Calculated properties

Crystal	Symmetry	System	Method	Result
Co16 Pt13	I-43m	-	r2SCAN	largest local moment 2.14 μ_B; magnetization 1.14 T; magnitude of the spin polarisation P at the Fermi energy 72 %; energy of the lowest non-ferromagnetic order relative to the ferromagnetic state 37 meV per magnetic atom
Ba2 Mn1 Te6	Amm2	-	r2SCAN+rVV10	volume 34.4 Å^3/atom
strontianite (SrCO3)	-	-	HSE06	computed E_gap 6.44 eV
Be15 Li1 Pd2	R-3m	-	r2SCAN	volumetric mass density 3.60 g/cc; decomposition energy (negative if stable) 31 meV atom⁻¹; E_coh per atom 3.89 eV/atom; total DOS at the Fermi energy 0.14 per eV per atom
S1 Te2	C2	-	r2SCAN	K0 15 GPa
Mg1 Se4 Zn3	I-42m	element: Mg	r2SCAN+rVV10, harmonic	RMS displacement of Mg along one axis at 298 K (r2SCAN) 0.116 Å
BaAc2ZnTe5	I4/mcm	temperature: 900, bands: hse06, carriers: electrons, doping: 19	strained cells' levels (r2SCAN, without spin-orbit coupling)	conduction-band deformation potential 2.1 eV
Ba1 K2 Mo2 O8	R3m	gap: G0W0	the Bethe-Salpeter equation (on r2SCAN's bands)	BSE-calculated electron–hole binding energy of the lowest-lying spin-singlet exciton 2.630 eV; E(first bright exciton) − E(S1) 425 meV; splitting between the lowest singlet and the first non-dark singlet 138 meV; total oscillator strength per unit volume of the lowest-energy bright exciton 0.23 per nm³; first bright exciton's oscillator strength in its most strongly absorbed polarisation 0.3 per nm³; exciton singlet–triplet splitting 434.8 meV